## layered LiVO2 in R-3m
vdW-DF2 results
local spin moment on V: 1.34 Bohr magnetons

## NaVSi2O6 pyroxene
DFT-PBEsol results
local spin moment on V: 1.46 Bohr magnetons